First-principles data

At the r²SCAN on HSE06 geometries level, a pair made of Li at an interstitial site and Sn on the Hf site in baddeleyite-type hafnia (q = 0, S = 1/2, approximately C1 symmetry) (remark: this charge is never the stable one) shows a spin population summed over all Hf atoms of 0.09 electrons, a spin population summed over all Li atoms of 0.02 electrons, a spin population summed over all O atoms of 0.51 electrons and a spin population summed over all Sn atoms of 0.38 electrons.